First-principles data

Calculations on the orthorhombic PdSeS (100) surface [No. 29] (8.5-Å-thick slab) with DFT-PBEsol yield an E$_{surf}$ of 0.70 J m⁻².

Calculations on the monoclinic Mg$_{2}$CdO$_{3}$ (100) surface [No. 12] (13.2-Å-thick slab) with DFT-PBEsol yield an E$_{surf}$ of 0.69 J m⁻².

With r2SCAN+SOC, we obtain for the 1T-platinum ditelluride (10-10) surface (7.0-Å-thick slab) (remark: doubtful: it includes the strain energy of another functional's geometry) an E$_{surf}$ of 0.40 J m⁻².

Calculations on the tetragonal NiPb$_{3}$P$_{4}$ (100) surface [No. 121] (8.9-Å-thick slab) with DFT-PBE yield an E$_{surf}$ of 0.26 J m⁻².

With PBEsol+D3(BJ), we obtain for the monoclinic ordered Hg$_{0.25}$Zn$_{0.75}$S (010) surface [No. 8] (7.9-Å-thick slab) (remark: doubtful: it includes the strain energy of another functional's geometry) an E$_{surf}$ of 0.67 J m⁻².

With PET-OMAD-S (machine-learned potential), we obtain for the cotunnite-type calcium dihydride (010) surface [No. 62] (3.5-Å-thick slab) an E$_{surf}$ of 0.66 J m⁻².

Calculations on the zinc telluride (110) surface (8.7-Å-thick slab) with MACE-MPA-0 (machine-learned potential) yield an E$_{surf}$ of 0.20 J m⁻². In the lab, it shows a surface energy of 0.56 J/m² ((110) face, fracture energy, fracture experiments).

With MACE-MPA-0 (machine-learned potential), we obtain for the rhombohedral AlCu (10-10) surface [No. 166] (4.0-Å-thick slab) an E$_{surf}$ of 1.06 J m⁻².

With DFT (LDA), we obtain for the monoclinic Sn$_{2}$Sb$_{2}$Se$_{5}$ (010) surface [No. 8] (8.9-Å-thick slab) (remark: doubtful: it includes the strain energy of another functional's geometry) an E$_{surf}$ of 0.31 J m⁻².

Calculations on the orthorhombic Fe$_{3}$Ni$_{2}$ (010) surface [No. 69] (7.5-Å-thick slab) with EAM (force field) yield an E$_{surf}$ of 1.62 J m⁻².

With PBE+D3(BJ), we obtain for the hcp elemental potassium (0001) surface [No. 194] (3.9-Å-thick slab) (remark: doubtful: it includes the strain energy of another functional's geometry) an E$_{surf}$ of 0.13 J m⁻². In the lab, K (bcc, Im-3m) shows a mean surface energy of 0.149 J/m².

With DFT-PBEsol, we obtain for the (11-20) surface of Hg2SeTe [P3m1] (6.6 Å film) (remark: doubtful: it includes the strain energy of another functional's geometry) an E$_{surf}$ of 0.14 J m⁻².

Calculations on the monoclinic In$_{2}$Hf$_{2}$O$_{7}$ (010) surface [No. 12] (4.5-Å-thick slab) with SevenNet-l3i5 (machine-learned potential) yield an E$_{surf}$ of 0.92 J m⁻².

Calculations on the wurtzite indium monoarsenide (10-10) surface [No. 186] (7.5-Å-thick slab) with r2SCAN+SOC (remark: doubtful: it includes the strain energy of another functional's geometry) yield an E$_{surf}$ of 0.48 J m⁻². As measured, InAs (F-43m) has a surface energy of 0.43 J/m² (single crystal, (110) face, indentation).

Calculations on the hexagonal LiCuPb (11-20) surface [No. 194] (4.7-Å-thick slab) with DFT-r2SCAN (remark: doubtful: it includes the strain energy of another functional's geometry) yield an E$_{surf}$ of 0.70 J m⁻².

Calculations on the CrSi2-type tantalum digermanide (0001) surface (11.2-Å-thick slab) with DFT-PBEsol yield an E$_{surf}$ of 2.03 J m⁻².

With DFT-PBEsol, we obtain for the orthorhombic RuVO$_{4}$ (100) surface [No. 65] (9.8-Å-thick slab) an E$_{surf}$ of 1.08 J m⁻².

Calculations on the tetragonal Zr$_{2}$CN (110) surface [No. 123] (6.9-Å-thick slab) with r2SCAN+SOC (remark: doubtful: it includes the strain energy of another functional's geometry) yield an E$_{surf}$ of 1.59 J m⁻².

With PET-MAD-S 1.6 (machine-learned potential), we obtain for the CuPt-ordered GaAs$_{0.5}$Sb$_{0.5}$ (11-20) surface (8.5-Å-thick slab) an E$_{surf}$ of 0.56 J m⁻².

Calculations on the (11-20) surface of Mg2AsI [R3m] (8.9 Å film) with PET-OMat-S (machine-learned potential) yield an E$_{surf}$ of 0.23 J m⁻².

Calculations on the (11-20) surface of InBAs2 [R3m] (7.6 Å film) with DFT (LDA) (remark: doubtful: it includes the strain energy of another functional's geometry) yield an E$_{surf}$ of 0.35 J m⁻².

Calculations on the monoclinic ordered NiGe$_{0.5}$Si$_{0.5}$ (001) surface [No. 11] (11.3-Å-thick slab) with DFT-PBEsol yield an E$_{surf}$ of 1.65 J m⁻².

With DFT-PBE, we obtain for the rhombohedral elemental bismuth (0001) surface [No. 166] (11.6-Å-thick slab) (remark: doubtful: it includes the strain energy of another functional's geometry) an E$_{surf}$ of 0.17 J m⁻². Experiment gives Bi (phase not stated) a mean surface energy of 0.5 J/m² (513 K).

With DFT-r2SCAN, we obtain for the tetragonal Sc$_{2}$Ni$_{2}$In (100) surface [No. 127] (7.1-Å-thick slab) (remark: doubtful: it includes the strain energy of another functional's geometry) an E$_{surf}$ of 1.61 J m⁻².